Simulation summary

Formula  Symmetry  System  Functional  Remark  Result
(111) SnZr3 surface  Pm-3m, No. 221  10.2 Å film  r²SCAN+SOC  doubtful: it includes the strain energy of another functional's geometry  surface energy 1.44 J/m²
Au2Zr  -  (110)-oriented film, about 10 Å thick, with Cd for the outermost Au  vdW-DF-cx  -  density of states within about 0.2 eV of the Fermi level 0.867 states/eV per atom